AlFeO5Sr2 [Ima2] / r²SCAN+U / ΔE_f -2.9 eV atom⁻¹
C6N5Pt2Ti12 [R-3m] / r²SCAN / ΔE_f -1.4 eV atom⁻¹
Y2GeO4 [C2/m] / PBEsol / ΔE_f -2.9 eV atom⁻¹
IrNd2 [Pnnm] / r²SCAN / ΔE_f -0.6 eV atom⁻¹